First-principles data

| compound | symmetry | theory | result |
|---|---|---|---|
| AmAgFr₂I₆ | #225 | r2SCAN+rVV10 | first-neighbor distance r(Ag–I) 2.97 Å; first-neighbor distance r(Am–I) 3.07 Å; first-neighbor distance r(Fr–I) 4.27 Å |
| AgTl₃Rb₄Cl₈ | #166 | r2SCAN+rVV10 | first-neighbor distance r(Ag–Cl) 2.92 Å; first-neighbor distance r(Tl–Cl) 3.15 Å; first-neighbor distance r(Rb–Cl) 3.19 Å |
| Au₂AgSr₆N | #14 | DFT (r2SCAN) | first-neighbor distance r(Sr–N) 2.58 Å; first-neighbor distance r(Sr–Ag) 3.15 Å; first-neighbor distance r(Sr–Au) 3.17 Å |
| quadruple perovskite Fe₄Cu₃NdO₁₂ | - | r2SCAN+U | first-neighbor distance r(Cu–O) 1.86 Å; first-neighbor distance r(Fe–O) 2.00 Å; first-neighbor distance r(Nd–O) 2.61 Å |